Computed values

Al2O3 on Si(001), added P atom (bonded to 3 Si at 2.27 to 2.31 Å; 0.7 Å into the Si from the interface) at a Si dangling bond (backed by three Si) with P in place of the Si (charge 0; 0.7 Å into the Si from the interface) in a stack by r2SCAN ΔSCF on HSE06 geometries (remark: atoms' shifts narrowly missed their lab check; one small model of the interface) => core-level P 2p3/2 binding energy (from the valence band maximum of Si, calibrated to one measured line) 128.58 eV
hydroxylated monoclinic ZrO2(-111), with 4.5 bridging OH per nm², P atom (bonded to 3 O and C) of intact adsorbed BuPO3H2, coverage 0.75 per nm² by HSE06 ΔSCF on r2SCAN+rVV10 geometries (remark: its lab check passed, but had no case like this; at best metastable, as a reacted form is lower) => core-level P 2p3/2 binding energy (from the vacuum level of the adsorbate-free surface, calibrated to one measured line) 138.34 eV
model 3 of the polar SiO₂/4H-SiC interfaces, added P atom (bonded to 3 C at 1.89 to 1.92 Å; 0.5 Å into the 4H-SiC from the interface at the Si face (0001) of 4H-SiC) at a Si dangling bond (backed by three C) with P in place of the Si (charge 0; 0.5 Å into the 4H-SiC from the interface at the Si face (0001) of 4H-SiC) in a stack by HSE06 ΔSCF (remark: atoms' shifts narrowly missed their lab check; one small model of the interface) => core-level P 2p3/2 binding energy (from the valence band maximum of 4H-SiC, calibrated to one measured line) 128.59 eV